Simulation summary

an unsupported 6-cation-layer (100) slab cleaved from ferroelectric o-Hf₀.₅Zr₀.₅O₂ (Pca21) (polar axis c, Hf and Zr in alternating planes, 1×2 cell, bare, doped with 2 Dy for Hf and 1 O vacancy per 51 Å² cell, dopants in the second cation layer at the face with the lower vacuum level before doping) was studied in r2SCAN on r2SCAN+rVV10 geometries (remark: the same calculation in r2SCAN+rVV10 missed its lab check; the doped film is only metastable; the doped film is only metastable with the dopants in the middle; includes a rearrangement of a face with the dopants in the middle), where its Dy segregation energy relative to the film centre, negative when favourable equals -0.040 eV per Dy.